Computed values

HSE run on zinc-blende GaSb (space group F-43m), interstitial Ti finished: nearest-neighbor Ti-Ga distance (charge state +2) = 2.76 Å, nearest-neighbor Ti-Ga distance (charge state +1) = 2.72 Å